{"formula": "Ni₇Au₂", "sg": "P3̄1m", "xc": "OFR2", "electronic density of states near the Fermi level (within about 0.4 eV) [states/eV per atom]": 1.330, "spin polarisation in the vicinity of the Fermi level [%]": -65.94, "largest on-site spin moment [μB]": 0.660}
{"formula": "CaTiIr2Ge", "sg": "I-4m2", "case": "neutral Ti-on-Ca antisite, 25-atom cell", "xc": "HSE", "electronic density of states near the Fermi level (within about 0.4 eV) [states/eV per atom]": 0.482}
{"formula": "ordered Mg₀.₅Zn₀.₅Ag", "sg": "Fm3̄m", "case": "point defect Au_{Mg}, 1-in-8 replacement", "xc": "r²SCAN", "electronic density of states near the Fermi level (within about 0.4 eV) [states/eV per atom]": 0.274}
{"formula": "BaPt₄In", "sg": "F4̄3m", "case": "point defect V_{Pt}⁰, simulation box of 24 atoms", "xc": "optB88-vdW", "electronic density of states near the Fermi level (within about 0.4 eV) [states/eV per atom]": 0.429}
{"formula": "Ti₁₂PtIn₃", "sg": "P4/mmm", "case": "point defect V_{Ti}⁰ (site 1 of 5), simulation box of 32 atoms", "xc": "GGA-PBEsol", "electronic density of states near the Fermi level (within about 0.4 eV) [states/eV per atom]": 1.320}
{"formula": "VPtGa", "sg": "Cmcm", "case": "point defect v_{Pt}⁰, simulation box of 24 atoms", "xc": "r²SCAN", "electronic density of states near the Fermi level (within about 0.4 eV) [states/eV per atom]": 0.647, "total magnetization of the cell [μB]": 0.000, "largest on-site spin moment [μB]": 2.023}
{"formula": "Rb₂OsF₆", "sg": "Fm3̄m", "case": "point defect V_{F}⁰, simulation box of 36 atoms", "xc": "GGA-PBEsol", "electronic density of states near the Fermi level (within about 0.4 eV) [states/eV per atom]": 0.462, "spin polarisation in the vicinity of the Fermi level [%]": -99.51, "total magnetization of the cell [μB]": 9, "largest on-site spin moment [μB]": 1.597}
{"formula": "D019 Fe₃Sn", "case": "point defect In_{Fe}, 1-in-18 replacement", "xc": "GGA-PBEsol", "electronic density of states near the Fermi level (within about 0.4 eV) [states/eV per atom]": 0.817, "spin polarisation in the vicinity of the Fermi level [%]": -28.32, "total magnetization of the cell [μB]": 37.93, "largest on-site spin moment [μB]": 2.379}
{"formula": "Mg2HfPt3", "sg": "P-3m1", "case": "neutral Pt-on-Hf antisite, 36-atom cell", "xc": "r²SCAN", "electronic density of states near the Fermi level (within about 0.4 eV) [states/eV per atom]": 0.420}
{"formula": "Sc2Si3", "sg": "Fdd2", "case": "Ta substituting for Sc, 1 in 12", "xc": "optB88-vdW", "electronic density of states near the Fermi level (within about 0.4 eV) [states/eV per atom]": 0.398}
{"formula": "BaCu₆As₂", "sg": "P4/mmm", "case": "point defect Ge_{As}, Ge doping level: 25%", "xc": "PBEsol+D3(BJ)", "electronic density of states near the Fermi level (within about 0.4 eV) [states/eV per atom]": 0.343}
{"formula": "IrPtGe", "sg": "F4̄3m", "case": "point defect Ni_{Pt}, 1-in-8 replacement", "xc": "r2SCAN+SOC", "electronic density of states near the Fermi level (within about 0.4 eV) [states/eV per atom]": 0.362}
{"formula": "VMo", "sg": "Pm3̄m", "case": "point defect Nb_{V}, 1-in-16 replacement", "xc": "HSE", "electronic density of states near the Fermi level (within about 0.4 eV) [states/eV per atom]": 0.642}
{"formula": "Au₄Ga₃Sb₃", "sg": "P3m1", "case": "point defect Ag_{Au} (site 3 of 4), 1-in-12 replacement", "xc": "HISS", "electronic density of states near the Fermi level (within about 0.4 eV) [states/eV per atom]": 0.290}
{"formula": "Ti4Ta3NbC8", "sg": "P-1", "xc": "r²SCAN", "electronic density of states near the Fermi level (within about 0.4 eV) [states/eV per atom]": 0.288}
{"formula": "mitrofanovite Pt₃Te₄", "xc": "GGA-PBEsol", "electronic density of states near the Fermi level (within about 0.4 eV) [states/eV per atom]": 0.335}
{"formula": "AuInSn", "sg": "F4̄3m", "case": "point defect Zn_{In}, 1-in-8 replacement", "xc": "GGA-PBEsol", "remark": "doubtful", "electronic density of states near the Fermi level (within about 0.4 eV) [states/eV per atom]": 0.323}
{"formula": "Au₅Cu", "sg": "P6̄2m", "case": "point defect Ag_{Au} (next to 9 Au and 3 Cu), 1-in-30 replacement", "xc": "r2SCAN+rVV10", "electronic density of states near the Fermi level (within about 0.4 eV) [states/eV per atom]": 0.314}
{"formula": "ZrTaV₂Ge₂", "sg": "P4mm", "case": "point defect Zrᵢ⁰, simulation box of 24 atoms", "xc": "HSE03", "electronic density of states near the Fermi level (within about 0.4 eV) [states/eV per atom]": 0.440}
{"formula": "rock-salt HfC", "case": "point defect Br_{C}, 1-in-16 replacement", "xc": "GGA-PBEsol", "electronic density of states near the Fermi level (within about 0.4 eV) [states/eV per atom]": 0.213}
{"formula": "VPd3", "sg": "Pm-3m", "case": "Pb substituting for V, 12.5% Pb", "xc": "r²SCAN", "remark": "not the ground state", "electronic density of states near the Fermi level (within about 0.4 eV) [states/eV per atom]": 0.810, "spin polarisation in the vicinity of the Fermi level [%]": 49.32, "total magnetization of the cell [μB]": 10.8, "largest on-site spin moment [μB]": 1.923}
{"formula": "Ti₅Ru₄Al", "sg": "P4/mmm", "xc": "GGA-PBEsol", "electronic density of states near the Fermi level (within about 0.4 eV) [states/eV per atom]": 0.575}
{"formula": "Ca₂Rh₃PtSn₄", "sg": "P4̄m2", "xc": "SCAN", "electronic density of states near the Fermi level (within about 0.4 eV) [states/eV per atom]": 0.531}
{"formula": "Sn2Si5C6Ge", "sg": "R3m", "case": "N substituting for C (site 4 of 6), 1 in 18", "xc": "BEEF-vdW", "electronic density of states near the Fermi level (within about 0.4 eV) [states/eV per atom]": 0.126}